Computed values

r2SCAN on HSE06 geometries run on monoclinic ZrO2, defect pair of a substitutional Ti impurity at the Zr site and a substitutional Ca impurity at the Zr site, charge -1, spin 1/2, about C1 symmetry, nucleus: Zr with 7 O at 1.99 to 2.35 Å, 2.19 Å from the atom with the most spin (remark: this charge is never the stable one) finished: ⁹¹Zr nuclear quadrupole coupling constant (NQCC) = -39.1 MHz, integrated spin magnetization in the atom's Voronoi volume = -0.015 electrons
DD-PBE0 on HSE06 geometries run on ordered Hf0.5Zr0.5O2 (Pc), defect pair of a substitutional W impurity at the Hf site and a substitutional Sr impurity at the Hf site, polar orthorhombic phase, Hf and Zr in alternate (001) planes, charge -2, spin 1, about C1 symmetry, nucleus: Zr with 7 O at 2.04 to 2.25 Å, 3.43 Å from the atom with the most spin (remark: not checked against measurements) finished: ⁹¹Zr nuclear quadrupole coupling constant (NQCC) = 18.7 MHz